GaAl2Sb2As [P3m1], +2% biaxial strain in the (10-10) plane
functional: hybrid DFT (HSE06)
remark: doubtful: the step to a band edge, which was taken from another method's bands, may not hold here
computed smallest direct gap: 0.271 eV

KBiTi2O6 [Fm-3m], at 2 GPa
functional: HSE06+D3(BJ)-ATM
computed smallest direct gap: 3.303 eV
lab value: K0.5Bi0.5TiO3 (alloy, P4mm) at ambient pressure: optical gap = 3.01 eV (ceramic, direct, UV-visible)

MoSeTe [P63mc], -0.5% biaxial strain in the (0001) plane
functional: B3PW91
computed smallest direct gap: 2.308 eV

Hf2SnSiO8 [I-4m2]
functional: PBE0@PBE
computed smallest direct gap: 6.137 eV